{"formula": "α-cristobalite SiO2(101) with 4.9 single silanols per nm²", "case": "reaction OH* + EtOH → OEt* + H2O (surface group's replacement), 1.63 nm² cell", "xc": "HSE06-D3(BJ)//r²SCAN+rVV10 with a CCSD(T) cluster correction", "remark": "not checked against measurements", "reaction barrier with respect to the adsorbed initial state [eV]": 1.61, "barrier height measured from the separated reactants [eV]": 0.77, "activation barrier for the reverse reaction, starting from the adsorbed products [eV]": 1.61}